First-principles data

compound, symmetry, system, functional, remark, phonon thermal conductivity at 200 K [W/(m·K)], phonon thermal conductivity at 400 K [W/(m·K)], phonon thermal conductivity at 600 K [W/(m·K)]
zinc-blende Ge0.5Si0.5, -, "Be at the Si position (BeSi), modeled as ordered, q = -2 defects at 1E20/cm³, no phonon scattering by electrons or holes", HSE06 (partly with r2SCAN force constants) + T-matrix and Boltzmann transport, "the same calculation in r2SCAN missed its lab check on dopants that give free carriers; the change in the bonds probably reaches beyond the atoms calculated; the real, disordered material conducts heat much less well", 145, 78.5, 54.2
B4 zinc monoxide, -, "F at an interstitial site (F_i), q = -1, defect density 1×10²⁰ cm⁻³, without phonon-carrier scattering, orientational average", r2SCAN + T-matrix and Boltzmann transport, this method missed its lab check on dopants that give free carriers; the defect's scattering is probably a little low, 56.0, 27.1, 17.3
wurtzite AlN, P63mc, "Pt on Al's site, charge -3, Pt relaxed off the site, no free-carrier scattering, 1e20 defects/cm³, averaged over directions", HSE06 (partly with r2SCAN force constants) + T-matrix and Boltzmann transport, the same calculation in r2SCAN missed its lab check on dopants that give free carriers; the defect's scattering is probably a little low, 91.6, 68.3, 54.4
3C-carborundum, "F-43m, #216", "F at an interstitial site (F_i), 1E20 defects/cc, defect charge +1, free-carrier scattering off", PBEsol (partly with r2SCAN force constants) + T-matrix and Boltzmann transport, "the same calculation in r2SCAN missed its lab check on dopants that give free carriers; the defect's scattering is probably a little low; may not be converged in the phonon mesh; from a small supercell, whose images affect the defect strongly; rough, as an atom is too loosely held to be harmonic", 419, 211, 143
zinc-blende GaAs, F-43m, "Sb on Ga's site, charge +1, 1 unpaired electron, no free-carrier scattering, 1e20 defects/cm³", PBEsol (partly with r2SCAN force constants) + T-matrix and Boltzmann transport, "the same calculation in r2SCAN missed its lab check on dopants that give free carriers; the defect's scattering is probably a little low; leaves out scattering by the defect's spin or reorientation; from a small supercell, whose images affect the defect strongly", 25.7, 14.6, 10.2
beta-gallia, "C2/m, #12", "Ti at the Ga position (TiGa), 1×10²⁰ defects per cm³ on octahedral gallium sites, each of charge +1, ignoring scattering by free electrons and holes, mean over crystal directions", HSE06 (partly with r2SCAN force constants) + T-matrix and Boltzmann transport, the same calculation in r2SCAN missed its lab check on dopants that give free carriers; the defect's scattering is probably a little low; the change in the bonds probably reaches beyond the atoms calculated, 25.6, 11.3, 7.39
AlSb (aluminium antimonide), "F-43m, #216", "Be at the Al position (BeAl), 1E20 defects/cc, defect charge -1, free-carrier scattering off", PBEsol (partly with r2SCAN force constants) + T-matrix and Boltzmann transport, the same calculation in r2SCAN missed its lab check on dopants that give free carriers; the defect's scattering is probably a little low, 53.4, 24.7, 15.4
wurtzite GaN, P63mc, "Er on Ga's site, neutral, 1e20 defects/cm³, averaged over directions", HSE06 (partly with r2SCAN force constants) + T-matrix and Boltzmann transport, "the same calculation in r2SCAN missed its lab check; from a small supercell, whose images affect the defect strongly", 136, 81.2, 59.8
monoclinic hafnium dioxide, "P2_1/c, #14", "N at the O position (NO), O_3c site, defect charge -1, N_def = 1×10²⁰ cm⁻³, scattering by carriers omitted, directional average", HSE06 (partly with r2SCAN force constants) + T-matrix and Boltzmann transport, the same calculation in r2SCAN missed its lab check on dopants that give free carriers; the defect's scattering is probably a little low; the host's anharmonic force constants fit less well than usual, 20.6, 9.31, 6.24
BN, F-43m, "W on B's site, charge +1, 2 unpaired electrons, no free-carrier scattering, 1e20 defects/cm³", PBEsol (partly with r2SCAN force constants) + T-matrix and Boltzmann transport, "the same calculation in r2SCAN missed its lab check on dopants that give free carriers; the defect's scattering is probably a little low; leaves out scattering by the defect's spin or reorientation; from a small supercell, whose images affect the defect strongly", 300, 281, 248
ZnInGaO4 (IGZO), "R3m, #160", "Ge at the In position (GeIn), ordered cell, q = +1, no phonon-electron scattering, n_def = 1e20 cm⁻³, isotropic average", HSE06 (partly with r2SCAN force constants) + T-matrix and Boltzmann transport, "the same calculation in r2SCAN missed its lab check on dopants that give free carriers; the defect's scattering is probably a little low; the real, disordered material conducts heat much less well", 39.7, 16.8, 10.6
C (carbon), "Fd-3m, #227", "substitutional N impurity (NC), 1E20 defects/cc, defect charge -1, free-carrier scattering off", r2SCAN + T-matrix and Boltzmann transport, this method missed its lab check on dopants that give free carriers, 1870, 706, 545
β-Si3N4, P63/m, "Fe on Si's site, charge -2, 4 unpaired electrons, no free-carrier scattering, 1e20 defects/cm³, averaged over directions", HSE06 (partly with r2SCAN force constants) + T-matrix and Boltzmann transport, the same calculation in r2SCAN missed its lab check on dopants that give free carriers; the defect's scattering is probably a little low; leaves out scattering by the defect's spin or reorientation; may not be converged in the phonon mesh; this method makes the pure crystal's conductivity far too high, 101, 57.3, 42.2
zinc-blende gallium monophosphide, "F-43m, #216", "Sn at the P position (SnP), 1E20 defects/cc, defect charge -1, free-carrier scattering off", PBEsol (partly with r2SCAN force constants) + T-matrix and Boltzmann transport, the same calculation in r2SCAN missed its lab check on dopants that give free carriers; the defect's scattering is probably a little low, 51.6, 28.1, 19.8
alpha-Al2O3, R-3c, "Y on Al's site, neutral, 1e20 defects/cm³, averaged over directions", r2SCAN + T-matrix and Boltzmann transport, this method missed its lab check, 45.2, 21.1, 14.5
wurtzite indium mononitride, -, "Sb at the In position (SbIn), q = +2, defect density 1×10²⁰ cm⁻³, without phonon-carrier scattering, orientational average", r2SCAN + T-matrix and Boltzmann transport, this method missed its lab check on dopants that give free carriers; the defect's scattering is probably a little low, 120, 59.3, 39.1
rutile tin dioxide, -, "Er incorporated on the Sn sublattice, -1 charge state, 1 × 10²⁰ defects per cm³, excluding scattering by free carriers, isotropic average", r2SCAN + T-matrix and Boltzmann transport, this method missed its lab check on dopants that give free carriers; the defect's scattering is probably a little low, 52.8, 26.6, 17.9
bixbyite indium sesquioxide, "Ia-3, #206", "Au at the In position (AuIn), In site with S6 symmetry, charge state +2, free-carrier scattering neglected, defect concentration 1 × 10²⁰ cm⁻³", r2SCAN + T-matrix and Boltzmann transport, this method missed its lab check on dopants that give free carriers; the defect's scattering is probably a little low, 19.8, 9.03, 6.09
diamond cubic elemental silicon, "Fd-3m, #227", "Fe at an interstitial site (Fe_i), charge state 0, 2 unpaired spins, defect concentration 1e20 cm⁻³", HSE06 (partly with r2SCAN force constants) + T-matrix and Boltzmann transport, "the same calculation in r2SCAN missed its lab check; leaves out scattering by the defect's spin or reorientation; from a small supercell, whose images affect the defect strongly", 146, 74.4, 51.2
diamond-cubic germanium, -, "substitutional Si impurity (SiGe), neutral charge state, defect density 1×10²⁰ cm⁻³", HSE06 (partly with r2SCAN force constants) + T-matrix and Boltzmann transport, the same calculation in r2SCAN missed its lab check, 89.1, 43.9, 28.8
cubic boron monoarsenide, "F-43m, #216", "Sb at the B position (SbB), 1E20 defects/cc, defect charge +2, free-carrier scattering off", r2SCAN + T-matrix and Boltzmann transport, this method missed its lab check on dopants that give free carriers, 181, 123, 98.9
c-boron monophosphide, -, "O at the P position (OP), q = -1, O relaxed off-site, no electron–phonon scattering, defect density 1e20 cm⁻³", HSE06 (partly with r2SCAN force constants) + T-matrix and Boltzmann transport, "the same calculation in r2SCAN missed its lab check on dopants that give free carriers; from a small supercell, whose images affect the defect strongly", 249, 122, 88.9